Computed values

crystal & space group & system & functional & result \\
\hline
NiZn3 & I4/mmm & on the lattice of NiAu3 & rMS-RPBEl & mean Fermi velocity 7.575 10⁵ m/s; largest spin moment on one atom 0.000 μB \\
CuGaPdPt & P4mm & - & r²SCAN+SOC & volume 14 Å³/atom \\